Simulation summary

Calculations on Ba2SrCaS4 (P2/m) with DFT-PBEsol yield an average high-frequency dielectric constant of 5.088 and an orientationally averaged refractive index in the long-wavelength limit of 2.256.
With DFT-PBEsol, we obtain for AlLiSe2 (I-42d) an average high-frequency dielectric constant of 5.111, an orientationally averaged refractive index in the long-wavelength limit of 2.261 and a double refraction (ne − no) of 0.051.
Measurements on CdSiAs2 (I-42d) find an electronic permittivity of 11.6 (in the basal plane). With DFT-PBEsol, we obtain for chalcopyrite CdSiAs2 (I-42d) (remark: doubtful) an average high-frequency dielectric constant of 13.83 and an orientationally averaged refractive index in the long-wavelength limit of 3.719.
With DFT-r2SCAN, we obtain for GaAl2In3P6 (Cm) an average high-frequency dielectric constant of 8.744 and an orientationally averaged refractive index in the long-wavelength limit of 2.957.